With DD-PBE0 on HSE06 geometries, we obtain for a tungsten–vacancy defect pair (W_Hf–V_O) in monoclinic hafnium dioxide (charge +1, spin 1/2, on the O site with 4 Hf at a mean 2.20 Å, about C1 symmetry, nucleus: Hf with 6 O at 2.00 to 2.23 Å, 3.48 Å from the atom with the most spin) (remark: hardly checked against measurements for such a metal; the isotropic part lacks core polarization) an isotropic hyperfine coupling constant of ¹⁷⁷Hf of -11.1 MHz and a ¹⁷⁷Hf anisotropic hyperfine parameter b (A∥ = a + 2b) of -0.93 MHz.